Relaxed structures from a DFT study of Hf on Si's site at the 90° Shockley partial in Si (Fd-3m)

They can include metastable forms and reference structures, such as a clean host or a free molecule. Learned potentials proposed many of the starting structures, and made any amorphous part.

The defect in the dipole's cell (HfSi575), relaxed in r2SCAN:
576
Lattice="18.8433 -18.9121 -0.0004 21.0148 18.9121 -0.0003 0 0 15.3992" pbc="T T T"
Si 16.461 -12.987 0.049
Si 23.084 -12.993 0.046
Si 18.675 -12.201 0.041
Si 25.257 -12.159 0.037
Si 11.932 -9.845 0.036
Si 18.64 -9.841 -0.001
Si 14.17 -9.045 0.002
Si 30.727 5.797 0.049
Si 26.263 9.049 0.016
Si 21.786 9.849 0.002
Si 28.497 9.862 0.038
Si 15.165 12.171 0.029
Si 21.752 12.21 0.04
Si 17.339 13.002 0.038
Si 21.008 -16.152 0.103
Si 16.562 -15.347 0.09
Si 7.474 -6.652 0.056
Si 9.704 -5.783 0.051
Si 9.693 -3.367 0.071
Si 31.817 -2.945 0.082
Si 5.064 -2.747 0.111
Si 35.367 2.761 0.101
Si 8.648 2.898 0.13
Si 30.743 3.38 0.069
Si 4.341 3.567 0.103
Si 32.957 6.668 0.054
Si 23.967 12.999 0.052
Si 17.239 15.355 0.092
Si 23.867 15.359 0.094
Si 19.416 16.162 0.097
Si 37.946 -0.392 0.183
Si 2.478 0.403 0.194
Si 35.689 0.403 0.238
Si 4.736 -0.392 0.263
Si 31.5 -0.649 0.399
Si 9.088 0.62 0.536
Si 29.322 -0.678 1.256
Si 11.358 0.631 1.426
Si 15.742 -0.393 1.692
Si 26.371 -5.925 1.839
Si 26.426 -3.586 1.801
Si 13.146 -3.469 1.826
Si 19.891 -3.544 1.828
Si 28.642 -2.883 1.783
Si 22.129 -2.752 1.823
Si 15.447 -2.738 1.821
Si 22.431 -0.402 1.783
Si 18.004 0.395 1.756
Si 24.718 0.359 1.759
Si 18.289 2.744 1.819
Si 11.777 2.912 1.785
Si 20.528 3.548 1.836
Si 13.991 3.6 1.803
Si 14.053 5.939 1.841
Si 15.297 -9.834 1.931
Si 21.946 -9.848 1.919
Si 28.52 -9.796 1.863
Si 17.527 -9.054 1.919
Si 24.143 -9.041 1.906
Si 30.73 -6.777 1.852
Si 17.556 -6.691 1.877
Si 24.162 -6.698 1.867
Si 19.789 -5.905 1.868
Si 13.085 -5.849 1.881
Si 25.006 2.717 1.867
Si 27.327 3.46 1.893
Si 20.634 5.907 1.872
Si 27.362 5.855 1.914
Si 16.26 6.705 1.866
Si 22.869 6.696 1.885
Si 9.687 6.8 1.86
Si 16.28 9.049 1.904
Si 22.9 9.061 1.922
Si 11.901 9.818 1.86
Si 25.131 9.848 1.936
Si 18.477 9.854 1.917
Si 17.696 -16.142 2.024
Si 19.893 -15.35 2.02
Si 13.1 -13.009 1.984
Si 19.787 -12.995 1.973
Si 15.325 -12.205 1.968
Si 21.985 -12.201 1.964
Si 10.819 -9.017 1.962
Si 10.827 -6.613 1.963
Si 32.912 -5.979 1.962
Si 6.317 -5.884 1.986
Si 32.853 -3.649 2.036
Si 6.242 -3.512 2.023
Si 34.982 -2.754 2.025
Si 8.463 -2.646 2.032
Si 31.974 2.664 2.019
Si 5.439 2.769 2.039
Si 34.191 3.528 2.013
Si 7.568 3.661 2.042
Si 7.509 5.992 1.969
Si 29.618 6.638 1.968
Si 29.614 9.042 1.963
Si 18.438 12.209 1.958
Si 25.105 12.22 1.971
Si 20.637 13.003 1.97
Si 20.531 15.359 2.015
Si 22.728 16.152 2.026
Si 1.407 -0.4 2.112
Si 39.013 0.409 2.106
Si 34.625 -0.404 2.191
Si 5.804 0.422 2.212
Si 32.339 0.315 2.34
Si 8.084 -0.309 2.395
Hf 27.735 0.611 2.839
Si 12.373 -0.302 3.421
Si 14.667 0.409 3.593
Si 29.626 -3.734 3.732
Si 25.333 -2.873 3.732
Si 12.023 -2.643 3.743
Si 19.079 -0.401 3.686
Si 21.335 0.407 3.7
Si 14.999 2.752 3.72
Si 17.223 3.54 3.746
Si 10.775 3.76 3.736
Si 25.224 -9.827 3.837
Si 20.84 -9.071 3.84
Si 27.42 -9.05 3.789
Si 14.203 -6.653 3.811
Si 20.857 -6.721 3.8
Si 27.419 -6.731 3.771
Si 29.632 -6.04 3.764
Si 16.456 -5.895 3.798
Si 23.064 -5.941 3.791
Si 23.129 -3.606 3.757
Si 16.55 -3.534 3.752
Si 18.81 -2.751 3.752
Si 25.624 -0.582 3.752
Si 21.613 2.757 3.757
Si 23.878 3.543 3.773
Si 17.326 5.896 3.786
Si 23.976 5.908 3.806
Si 10.781 6.065 3.773
Si 12.998 6.745 3.77
Si 19.541 6.699 3.8
Si 26.228 6.679 3.83
Si 12.999 9.066 3.787
Si 19.571 9.058 3.837
Si 15.198 9.836 3.833
Si 16.555 -15.35 3.942
Si 16.455 -12.992 3.901
Si 23.084 -12.993 3.896
Si 18.668 -12.21 3.892
Si 25.256 -12.16 3.888
Si 18.629 -9.854 3.85
Si 11.949 -9.815 3.887
Si 14.183 -9.028 3.853
Si 7.475 -6.651 3.906
Si 9.705 -5.783 3.901
Si 9.694 -3.367 3.921
Si 31.738 -2.842 3.945
Si 28.552 2.805 3.918
Si 30.831 3.49 3.928
Si 30.769 5.869 3.907
Si 32.987 6.712 3.906
Si 26.259 9.061 3.855
Si 21.787 9.85 3.851
Si 28.498 9.862 3.888
Si 15.165 12.17 3.878
Si 21.753 12.21 3.889
Si 17.338 13.004 3.887
Si 23.967 12.999 3.901
Si 17.238 15.357 3.939
Si 23.868 15.359 3.943
Si 19.416 16.162 3.947
Si 21.008 -16.153 3.954
Si 5.065 -2.747 3.961
Si 37.942 -0.393 4.038
Si 2.479 0.402 4.043
Si 35.36 2.759 3.955
Si 8.649 2.898 3.979
Si 4.341 3.567 3.954
Si 4.737 -0.392 4.112
Si 35.685 0.403 4.096
Si 31.191 -0.558 4.273
Si 9.091 0.62 4.385
Si 28.808 -0.48 5.02
Si 11.36 0.631 5.276
Si 15.742 -0.393 5.543
Si 28.602 -2.798 5.579
Si 22.352 -0.39 5.645
Si 18.005 0.395 5.607
Si 24.588 0.397 5.601
Si 11.778 2.912 5.635
Si 28.52 -9.797 5.712
Si 30.729 -6.779 5.696
Si 17.553 -6.692 5.73
Si 24.157 -6.705 5.721
Si 19.784 -5.906 5.722
Si 26.364 -5.94 5.698
Si 13.086 -5.848 5.733
Si 26.425 -3.607 5.657
Si 13.147 -3.468 5.677
Si 19.883 -3.546 5.687
Si 15.447 -2.738 5.672
Si 22.113 -2.747 5.68
Si 18.288 2.743 5.668
Si 24.977 2.741 5.685
Si 20.525 3.549 5.685
Si 13.992 3.599 5.653
Si 27.264 3.554 5.736
Si 14.054 5.938 5.691
Si 20.633 5.908 5.721
Si 16.261 6.704 5.715
Si 22.867 6.698 5.735
Si 9.687 6.8 5.709
Si 11.901 9.816 5.709
Si 13.101 -13.004 5.837
Si 19.786 -12.997 5.824
Si 15.326 -12.204 5.822
Si 21.984 -12.203 5.816
Si 21.944 -9.851 5.771
Si 15.296 -9.833 5.784
Si 17.526 -9.055 5.771
Si 10.819 -9.013 5.815
Si 24.14 -9.046 5.76
Si 10.828 -6.611 5.816
Si 32.904 -5.962 5.795
Si 6.318 -5.884 5.836
Si 27.33 5.914 5.771
Si 7.509 5.992 5.819
Si 29.604 6.649 5.821
Si 16.281 9.048 5.752
Si 29.613 9.049 5.818
Si 22.9 9.062 5.771
Si 25.131 9.849 5.786
Si 18.477 9.854 5.766
Si 18.439 12.209 5.806
Si 25.106 12.22 5.82
Si 20.637 13.002 5.819
Si 17.696 -16.143 5.874
Si 19.893 -15.351 5.87
Si 32.836 -3.624 5.851
Si 6.244 -3.512 5.873
Si 34.974 -2.754 5.867
Si 8.464 -2.646 5.882
Si 31.978 2.68 5.885
Si 5.44 2.769 5.889
Si 34.195 3.535 5.874
Si 7.569 3.661 5.892
Si 20.532 15.358 5.864
Si 22.729 16.151 5.876
Si 1.409 -0.401 5.962
Si 34.572 -0.411 6.018
Si 39.014 0.408 5.955
Si 32.267 0.315 6.143
Si 5.806 0.422 6.061
Si 8.086 -0.309 6.244
Si 28.003 0.324 7.184
Si 12.374 -0.301 7.272
Si 14.668 0.408 7.445
Si 29.617 -3.7 7.525
Si 25.724 -0.398 7.462
Si 27.424 -9.053 7.642
Si 27.425 -6.735 7.622
Si 29.63 -6.015 7.595
Si 23.092 -5.893 7.639
Si 16.542 -3.539 7.606
Si 23.191 -3.538 7.602
Si 18.8 -2.754 7.608
Si 25.411 -2.746 7.567
Si 12.023 -2.642 7.594
Si 19.055 -0.401 7.553
Si 21.298 0.409 7.569
Si 28.392 2.653 7.61
Si 14.999 2.752 7.57
Si 21.606 2.758 7.61
Si 17.223 3.538 7.597
Si 23.872 3.546 7.614
Si 10.776 3.76 7.586
Si 17.327 5.894 7.635
Si 10.782 6.064 7.622
Si 13 6.744 7.62
Si 13 9.065 7.634
Si 23.085 -12.994 7.747
Si 18.674 -12.203 7.743
Si 25.257 -12.16 7.738
Si 11.93 -9.843 7.738
Si 18.638 -9.843 7.701
Si 25.227 -9.828 7.689
Si 20.852 -9.052 7.69
Si 14.169 -9.045 7.704
Si 14.194 -6.665 7.663
Si 20.879 -6.694 7.65
Si 16.447 -5.902 7.65
Si 23.972 5.912 7.658
Si 19.541 6.698 7.65
Si 26.217 6.708 7.691
Si 19.572 9.057 7.686
Si 26.251 9.08 7.719
Si 15.196 9.843 7.676
Si 21.788 9.849 7.701
Si 28.495 9.868 7.742
Si 15.161 12.179 7.714
Si 21.754 12.21 7.738
Si 17.337 13.005 7.734
Si 21.009 -16.153 7.803
Si 16.56 -15.348 7.793
Si 16.46 -12.988 7.752
Si 7.474 -6.647 7.758
Si 9.705 -5.78 7.753
Si 9.694 -3.366 7.772
Si 31.757 -2.874 7.793
Si 5.066 -2.748 7.81
Si 35.365 2.761 7.805
Si 8.65 2.898 7.829
Si 30.725 3.388 7.766
Si 4.341 3.567 7.804
Si 30.721 5.804 7.753
Si 32.952 6.671 7.755
Si 23.969 12.998 7.752
Si 17.234 15.358 7.782
Si 23.87 15.357 7.792
Si 19.413 16.161 7.793
Si 37.927 -0.394 7.875
Si 2.483 0.402 7.891
Si 35.659 0.398 7.921
Si 4.74 -0.392 7.961
Si 31.31 -0.592 8.166
Si 9.091 0.62 8.236
Si 29.037 -0.603 9.043
Si 11.361 0.63 9.127
Si 15.735 -0.393 9.401
Si 24.662 0.403 9.413
Si 30.727 -6.767 9.532
Si 26.368 -5.923 9.539
Si 26.429 -3.584 9.496
Si 13.144 -3.471 9.528
Si 19.894 -3.543 9.533
Si 28.64 -2.883 9.454
Si 15.443 -2.739 9.525
Si 22.129 -2.739 9.523
Si 22.402 -0.389 9.47
Si 17.993 0.397 9.471
Si 18.285 2.745 9.522
Si 24.975 2.748 9.533
Si 11.779 2.912 9.486
Si 27.274 3.489 9.542
Si 13.994 3.599 9.504
Si 20.523 3.55 9.539
Si 14.055 5.937 9.54
Si 15.295 -9.836 9.632
Si 21.948 -9.845 9.619
Si 28.522 -9.799 9.563
Si 17.526 -9.054 9.62
Si 24.143 -9.039 9.608
Si 17.556 -6.691 9.579
Si 24.163 -6.695 9.567
Si 32.911 -5.977 9.646
Si 13.082 -5.851 9.583
Si 19.789 -5.902 9.57
Si 20.631 5.91 9.574
Si 27.339 5.87 9.594
Si 16.262 6.703 9.563
Si 22.865 6.699 9.588
Si 9.688 6.798 9.56
Si 16.282 9.047 9.595
Si 22.898 9.063 9.624
Si 11.9 9.824 9.551
Si 18.479 9.852 9.615
Si 25.126 9.857 9.647
Si 17.699 -16.142 9.723
Si 19.895 -15.349 9.72
Si 13.095 -13.013 9.683
Si 19.789 -12.994 9.673
Si 15.321 -12.207 9.67
Si 21.986 -12.199 9.665
Si 10.814 -9.02 9.664
Si 10.825 -6.616 9.665
Si 6.316 -5.882 9.688
Si 32.847 -3.645 9.703
Si 6.243 -3.511 9.724
Si 34.98 -2.757 9.716
Si 8.463 -2.646 9.733
Si 31.961 2.664 9.719
Si 5.44 2.768 9.739
Si 34.183 3.527 9.715
Si 7.569 3.661 9.742
Si 7.51 5.992 9.669
Si 29.598 6.635 9.666
Si 29.61 9.04 9.666
Si 18.44 12.207 9.652
Si 25.103 12.225 9.677
Si 20.638 13 9.668
Si 20.533 15.357 9.71
Si 22.73 16.15 9.723
Si 1.408 -0.401 9.804
Si 39.014 0.409 9.79
Si 34.612 -0.41 9.879
Si 5.805 0.422 9.912
Si 32.328 0.321 10.03
Si 8.085 -0.309 10.095
Si 12.371 -0.302 11.125
Si 28.044 0.322 11.06
Si 25.756 -0.397 11.302
Si 14.664 0.409 11.3
Si 29.646 -3.737 11.408
Si 23.202 -3.531 11.448
Si 25.426 -2.741 11.417
Si 12.021 -2.643 11.445
Si 19.083 -0.4 11.396
Si 21.341 0.405 11.406
Si 15 2.752 11.423
Si 10.775 3.759 11.436
Si 18.64 -9.841 11.549
Si 25.227 -9.825 11.536
Si 20.854 -9.049 11.539
Si 27.423 -9.048 11.489
Si 14.196 -6.665 11.512
Si 20.884 -6.691 11.498
Si 27.424 -6.727 11.467
Si 29.641 -6.044 11.455
Si 16.45 -5.901 11.499
Si 23.099 -5.888 11.487
Si 16.548 -3.538 11.454
Si 18.81 -2.751 11.454
Si 28.404 2.653 11.453
Si 21.613 2.757 11.46
Si 17.225 3.541 11.452
Si 23.875 3.545 11.465
Si 17.326 5.899 11.488
Si 23.975 5.907 11.508
Si 10.782 6.063 11.472
Si 12.998 6.747 11.467
Si 19.542 6.698 11.505
Si 26.23 6.673 11.528
Si 12.999 9.069 11.479
Si 19.571 9.057 11.539
Si 15.2 9.83 11.523
Si 16.559 -15.346 11.64
Si 16.46 -12.987 11.599
Si 23.085 -12.992 11.596
Si 18.675 -12.201 11.591
Si 25.257 -12.159 11.587
Si 11.931 -9.845 11.586
Si 14.17 -9.045 11.553
Si 7.473 -6.653 11.607
Si 9.703 -5.784 11.602
Si 9.692 -3.369 11.622
Si 31.78 -2.895 11.648
Si 35.363 2.762 11.649
Si 30.734 3.385 11.612
Si 30.722 5.8 11.599
Si 32.953 6.668 11.603
Si 26.257 9.056 11.562
Si 21.787 9.847 11.555
Si 28.494 9.86 11.59
Si 15.171 12.16 11.559
Si 21.752 12.208 11.591
Si 17.342 12.999 11.582
Si 23.966 13 11.606
Si 17.244 15.352 11.628
Si 23.867 15.359 11.645
Si 19.42 16.16 11.641
Si 21.009 -16.152 11.652
Si 5.063 -2.747 11.661
Si 37.956 -0.393 11.723
Si 2.476 0.402 11.739
Si 8.649 2.898 11.679
Si 4.342 3.567 11.653
Si 4.735 -0.392 11.81
Si 35.705 0.406 11.769
Si 31.338 -0.614 12.018
Si 9.088 0.62 12.087
Si 29.067 -0.617 12.899
Si 11.356 0.631 12.978
Si 15.745 -0.394 13.247
Si 26.438 -3.584 13.347
Si 28.653 -2.892 13.317
Si 22.429 -0.391 13.321
Si 18.011 0.395 13.315
Si 24.698 0.4 13.269
Si 11.777 2.912 13.336
Si 28.521 -9.797 13.41
Si 30.736 -6.782 13.392
Si 17.559 -6.69 13.428
Si 24.166 -6.693 13.415
Si 13.083 -5.851 13.432
Si 19.792 -5.901 13.419
Si 26.372 -5.923 13.389
Si 13.145 -3.471 13.376
Si 19.899 -3.542 13.381
Si 15.445 -2.739 13.372
Si 22.137 -2.738 13.371
Si 18.294 2.744 13.374
Si 24.984 2.743 13.382
Si 20.536 3.545 13.395
Si 27.281 3.472 13.398
Si 13.991 3.602 13.353
Si 14.052 5.942 13.39
Si 20.637 5.905 13.426
Si 27.348 5.855 13.448
Si 16.259 6.707 13.416
Si 22.873 6.689 13.443
Si 9.687 6.799 13.408
Si 11.903 9.813 13.406
Si 13.098 -13.01 13.532
Si 19.789 -12.993 13.522
Si 15.324 -12.205 13.518
Si 21.987 -12.198 13.514
Si 15.297 -9.835 13.481
Si 21.949 -9.844 13.468
Si 17.528 -9.053 13.469
Si 10.815 -9.022 13.513
Si 24.145 -9.038 13.457
Si 10.826 -6.617 13.514
Si 32.925 -6.005 13.491
Si 6.316 -5.885 13.537
Si 32.878 -3.682 13.543
Si 7.509 5.992 13.518
Si 29.602 6.63 13.515
Si 29.612 9.036 13.514
Si 16.279 9.051 13.452
Si 22.902 9.055 13.477
Si 25.133 9.841 13.493
Si 18.476 9.855 13.466
Si 18.438 12.209 13.506
Si 25.106 12.215 13.525
Si 20.636 13.002 13.52
Si 17.698 -16.141 13.571
Si 19.895 -15.349 13.569
Si 6.241 -3.512 13.573
Si 34.997 -2.766 13.564
Si 8.462 -2.647 13.582
Si 31.97 2.668 13.566
Si 5.439 2.768 13.588
Si 34.19 3.531 13.564
Si 7.568 3.661 13.591
Si 20.53 15.358 13.563
Si 22.727 16.153 13.576
Si 1.409 -0.399 13.66
Si 34.659 -0.413 13.712
Si 39.016 0.41 13.651
Si 32.398 0.33 13.835
Si 5.802 0.422 13.761
Si 8.082 -0.31 13.944
Si 28.096 0.279 14.931
Si 12.372 -0.301 14.971
Si 14.666 0.41 15.143
Si 19.091 -0.404 15.246
Si 25.791 -0.409 15.17
Si 27.423 -9.05 15.338
Si 20.884 -6.691 15.348
Si 27.427 -6.73 15.317
Si 29.644 -6.044 15.308
Si 16.45 -5.901 15.347
Si 23.1 -5.89 15.337
Si 29.655 -3.736 15.274
Si 16.547 -3.538 15.301
Si 23.202 -3.534 15.298
Si 18.808 -2.753 15.299
Si 25.427 -2.748 15.268
Si 12.022 -2.643 15.293
Si 21.358 0.397 15.257
Si 28.423 2.631 15.315
Si 21.629 2.749 15.319
Si 14.998 2.754 15.269
Si 17.222 3.541 15.297
Si 23.903 3.525 15.328
Si 10.774 3.76 15.286
Si 17.325 5.898 15.336
Si 10.78 6.065 15.322
Si 12.998 6.746 15.32
Si 12.999 9.067 15.336
Si 25.227 -9.826 15.386
Si 20.855 -9.05 15.388
Si 14.196 -6.665 15.36
Si 23.986 5.894 15.366
Si 19.541 6.699 15.351
Si 26.241 6.66 15.384
Si 19.571 9.058 15.387
Si 15.197 9.837 15.383
